DFT results

monoclinic hafnium(IV) oxide in P2_1/c, N substitutional on O paired with a Li interstitial
functional: HSE06
remark: some electrons of N_O–Li_i(-2) may be the host's own; some electrons of Li_i(-1) may be the host's own
pair binding energy for N_O^{-1} + Li_i^{-1} -> (N_O–Li_i)^{-2} (positive if bound): -0.04 eV